a-InGaZnO4 (cooling rate 3 K/ps), Ga atom (bonded to 4 O; 3.95 Å from the defect) at an O vacancy with one H 2.4 Å away (charge -1; as H on metal; the missing O was bonded to 2 Ga and 1 Zn; the metals nearest to the vacant site are Zn at 1.4 Å, Ga at 1.4 Å, Ga at 2.0 Å, Zn at 3.4 Å and Zn at 3.7 Å) by DFT-r2SCAN (remark: not checked against measurements; a learned potential made the glass; it may ionize in a larger cell; metals trap two of the electrons, and in HSE06 such forms are almost never as stable as charge +1; without the cell's charged background, about 0.2 eV higher per unit of positive charge; with the core hole its sign may differ) -> initial-state Ga 1s binding-energy shift (relative to its element's mean in the defect-free film) 0.01 eV, initial-state Ga 1s binding-energy shift (relative to the same atom without the defect) 0.12 eV
4H-SiC (P63mc), Be on Si's site next to interstitial H, 4H polytype, charge 0, spin 1/2, on the quasi-cubic site of Si, about C1 symmetry by r²SCAN on HSE06 geometries -> net spin on all the Be atoms 0.04 electrons, net spin on all the C atoms 0.93 electrons, net spin on all the H atoms 0.00 electrons, net spin on all the Si atoms 0.03 electrons
aluminum nitride, germanium-yttrium pair (GeAl–YAl), charge 0, spin 1/2, about C1 symmetry, nucleus: Ge with 4 N at 1.91 to 1.96 Å, part of the defect and with the most spin by r²SCAN on HSE06 geometries (remark: this charge is never the stable one; the isotropic part lacks core polarization) -> isotropic ⁷³Ge hyperfine coupling a -275 MHz, axial ⁷³Ge hyperfine coupling b (A∥ = a + 2b) -10.5 MHz
the reaction HfCpCl3* + H* → HfCl3* + CpH* on Si-terminated HfSi(210) (axes b < c < a) by r²SCAN+rVV10//rev-vdW-DF2 (remark: this method puts whole depositions too far uphill) -> reaction energy (each species adsorbed separately) 0.64 eV